Computed values

[GGA-PBEsol] ordered CoS0.5Te0.5 in P-4m2: energy of formation = -0.23 eV/atom